rev-vdW-DF2 gives the reaction SiHCl3* → SiHCl2* + Cl* on Si-terminated Mo3Si(110) precovered with 3.0 CO per nm² (1.35 nm² cell) (remark: DFT didn't follow the whole path) a breaking Cl-Si bond distance at the TS of 2.05 Å, a magnitude of the imaginary vibrational wavenumber at the saddle point, slab kept rigid of 73 1/cm, a q_ads(TS), net Bader charge of -0.05 e and a ΔE_ZPE‡ for the forward reaction of 0.00 eV.